Computed values

Crystal & Functional & Remark & Result \\
\hline
C on Se's site beside C on Se's site in the same plane in free-standing monolayer 2H-WSe2 & r2SCAN+rVV10 & a lower bound, as the guest's own compounds aren't counted; not checked against measurements & formation energy of the defect in its neutral state, W-rich, with C from graphite 4.56 eV; formation energy of the defect in its neutral state, Se-rich, with C from graphite 6.18 eV \\
CH3 on Te's site in free-standing monolayer 2H-MoTe2 & HSE06 & the same atoms are lower as another defect; a lower bound, as the guest's own compounds aren't counted; not checked against measurements & formation energy for q = 0, Mo-rich, with μ_C set by graphite and μ_H by H$_2$ gas 1.75 eV; formation energy for q = 0, Te-rich, with μ_C set by graphite and μ_H by H$_2$ gas 2.25 eV \\
interstitial H inside the layer in free-standing monolayer GaS & rev-vdW-DF2 & not checked against measurements & neutral-state formation energy with gaseous H$_2$ as the reference phase 1.60 eV \\
Bi_B–V_N complex in free-standing monolayer h-BN & rev-vdW-DF2 & depends on the cell's size; not checked against measurements & formation energy when neutral (from solid Bi, α-B and N2 gas) 9.32 eV \\